Simulation summary

[CCSD(T) with measured sublimation enthalpies] net ALD reaction MoCl5(g) + 5/2 CH3CH(CH3)OH(g) → Mo(s) + 5 HCl(g) + 5/2 CH3C(CH3)O(g): reaction enthalpy at 298 K = 0.54 eV
[ωB97M-V with measured sublimation enthalpies and rev-vdW-DF2's formation energy of the solid] reaction NbBr5(g) + Si2Cl6(g) + 11/2 H2(g) → NbSi2(s) + 5 HBr(g) + 6 HCl(g) (remark: this method missed its lab check): reaction enthalpy at 298 K = 4.85 eV
[ωB97M(2) with measured sublimation enthalpies and rev-vdW-DF2's formation energy of the solid] reaction Ta(CH3O)5(g) + 2 SiH2Cl2(g) → TaSi2(s) + 5 CO(g) + 15/2 H2(g) + 4 HCl(g) (remark: the same calculation in ωB97M-V missed its lab check): reaction enthalpy at 298 K = 10.32 eV
[ωB97M(2) with measured sublimation enthalpies and rev-vdW-DF2's formation energy of the solid] reaction RhF6(g) + 5/2 SiH2Cl2(g) → RhSi(s) + 3/2 SiF4(g) + 5 HCl(g) (remark: the same calculation in ωB97M-V missed its lab check): reaction enthalpy at 298 K = -15.62 eV